Mg3TeO6 (magnesium orthotellurate) (R-3) was studied in GGA-PBEsol, where its mean atomic volume equals 11.1 Å3/atom. MgSrO2 (Pnma) was studied in GGA-PBE, where its mean atomic volume equals 14.2 Å3/atom. Within MACE-MPA-0+D3(BJ) (machine-learned potential), GeSSe (P3m1) is found to have a mean atomic volume of 21.0 Å3/atom. IrRuMo2O8 (P2/m) was studied in GGA-PBEsol, where its mean atomic volume equals 10.8 Å3/atom.